Task: estimate the optB88-vdW//rev-vdW-DF2 result for the reaction AlH(CH3)2Br* → Al(CH3)2Br* + H* on Al-terminated Al3Ti(110) (remark: this method puts whole depositions too far uphill; an adsorbate has partly split).
Answer: reaction energy E_rxn, non-interacting separate adsorbates 0.12 eV

Task: estimate the rev-vdW-DF2 result for the band of the symmetric Si-H stretch of SiH3 bonded to Ge (one mode per cell) at the reacting site after the step SiH4(g) → SiH3* + H* (at neighbouring atoms of two dimers in one row (bare Ge and bare Ge)) on pristine Si(001)(2×1) (slab model with a cell area of 2.4 nm²) (remark: not checked against measurements; the product may have lower forms).
Answer: surface-normal component of the infrared intensity per cell 17 km/mol